Simulation summary

Pt2SnSi(001) surface (P21/m) was studied in DFT (PBEsol), where its workfunction equals 4.38 eV.

The (110) surface of Ag2PbBeS4 (I-4) was studied in r2SCAN+rVV10 (remark: may be polar), where its E_surf equals 0.61 J m⁻².